Simulation summary

triclinic HgVO$_3$ [No. 2], negative charge carriers (e⁻) by HSE06 + spin-orbit coupling -> Seebeck coefficient at 900 K and a carrier concentration of 1e+18 cm⁻³ -760 μV K⁻¹, Seebeck coefficient at 900 K and a carrier concentration of 1e+19 cm⁻³ -562 μV K⁻¹, Seebeck coefficient at 900 K and a carrier concentration of 1e+20 cm⁻³ -365 μV K⁻¹, Seebeck coefficient at 900 K and a carrier concentration of 1e+21 cm⁻³ -176 μV K⁻¹
tetragonal ZnIn$_2$Te$_4$ [No. 111], holes in the valence band by r2SCAN + spin-orbit coupling (remark: The undoped crystal's own electrons and holes change the coefficient by 10 μV/K or more up to 10¹⁸ per cm³ at 900 K, and the second set's often at heavier doping and lower temperature too. Those values hang on the gap, and on giving electrons and holes the same relaxation time. r2SCAN usually makes a gap too narrow. HSE06 gives these bands a gap of 1.23 eV) -> Seebeck coefficient at 900 K and a carrier concentration of 1e+18 cm⁻³ 554 μV K⁻¹, Seebeck coefficient at 900 K and a carrier concentration of 1e+19 cm⁻³ 442 μV K⁻¹, Seebeck coefficient at 900 K and a carrier concentration of 1e+20 cm⁻³ 261 μV K⁻¹, Seebeck coefficient at 900 K and a carrier concentration of 1e+21 cm⁻³ 118 μV K⁻¹
monoclinic SrLa$_2$WO$_7$ [No. 14], negative charge carriers (e⁻) by r2SCAN + spin-orbit coupling (remark: The electrons are so heavy that they may hop rather than move in bands, which the calculation assumes) -> Seebeck coefficient at 900 K and a carrier concentration of 1e+18 cm⁻³ -820 μV K⁻¹, Seebeck coefficient at 900 K and a carrier concentration of 1e+19 cm⁻³ -621 μV K⁻¹, Seebeck coefficient at 900 K and a carrier concentration of 1e+20 cm⁻³ -423 μV K⁻¹, Seebeck coefficient at 900 K and a carrier concentration of 1e+21 cm⁻³ -224 μV K⁻¹
rhombohedral K$_4$PbF$_6$ [No. 167], holes in the valence band by HSE06 + spin-orbit coupling (remark: The holes are so heavy that they may hop rather than move in bands, which the calculation assumes) -> Seebeck coefficient at 900 K and a carrier concentration of 1e+18 cm⁻³ 806 μV K⁻¹, Seebeck coefficient at 900 K and a carrier concentration of 1e+19 cm⁻³ 607 μV K⁻¹, Seebeck coefficient at 900 K and a carrier concentration of 1e+20 cm⁻³ 408 μV K⁻¹, Seebeck coefficient at 900 K and a carrier concentration of 1e+21 cm⁻³ 205 μV K⁻¹
cubic Ba$_6$ZrO$_8$ [No. 225], negative charge carriers (e⁻) by r2SCAN + spin-orbit coupling -> Seebeck coefficient at 900 K and a carrier concentration of 1e+18 cm⁻³ -682 μV K⁻¹, Seebeck coefficient at 900 K and a carrier concentration of 1e+19 cm⁻³ -485 μV K⁻¹, Seebeck coefficient at 900 K and a carrier concentration of 1e+20 cm⁻³ -298 μV K⁻¹, Seebeck coefficient at 900 K and a carrier concentration of 1e+21 cm⁻³ -147 μV K⁻¹
orthorhombic CdZn$_4$Te$_4$S [No. 44], negative charge carriers (e⁻) by HSE06 + spin-orbit coupling -> Seebeck coefficient at 900 K and a carrier concentration of 1e+18 cm⁻³ -387 μV K⁻¹, Seebeck coefficient at 900 K and a carrier concentration of 1e+19 cm⁻³ -202 μV K⁻¹, Seebeck coefficient at 900 K and a carrier concentration of 1e+20 cm⁻³ -85 μV K⁻¹
C₆H₈AgN₃O₂ [No. 4], electrons in the conduction band by r2SCAN + spin-orbit coupling -> Seebeck coefficient at 900 K and a carrier concentration of 1e+18 cm⁻³ -742 μV K⁻¹, Seebeck coefficient at 900 K and a carrier concentration of 1e+19 cm⁻³ -544 μV K⁻¹, Seebeck coefficient at 900 K and a carrier concentration of 1e+20 cm⁻³ -345 μV K⁻¹, Seebeck coefficient at 900 K and a carrier concentration of 1e+21 cm⁻³ -144 μV K⁻¹
monoclinic Ca$_2$LaAgSe$_4$ [No. 10], negative charge carriers (e⁻) by HSE06 + spin-orbit coupling -> Seebeck coefficient at 900 K and a carrier concentration of 1e+18 cm⁻³ -609 μV K⁻¹, Seebeck coefficient at 900 K and a carrier concentration of 1e+19 cm⁻³ -411 μV K⁻¹, Seebeck coefficient at 900 K and a carrier concentration of 1e+20 cm⁻³ -216 μV K⁻¹, Seebeck coefficient at 900 K and a carrier concentration of 1e+21 cm⁻³ -55 μV K⁻¹